Computed values

compound & theory & transition-state I–Si bond length for the bond being broken [Å] & absolute value of the transition-state imaginary frequency, frozen slab [cm^-1] & net QTAIM charge on the adsorbate in the transition state [e] & ZPE(TS) − ZPE(reactant state) [eV] \\
\hline
reaction cyclo[CH(SiI3)CHCHCHCH]* → cyclo[CH(SiI2)CHCHCHCH]* + I* on Si-terminated hexagonal MoSi2(10-11) & rev-vdW-DF2 & 2.70 & 27 & -1.24 & -0.01 \\
SiHI2(a) → SiHI(a) + I(a) on the Si-terminated (111) face of TiSi2, Strukturbericht C54 & rev-vdW-DF2 & 3.30 & 19 & -0.52 & -0.01 \\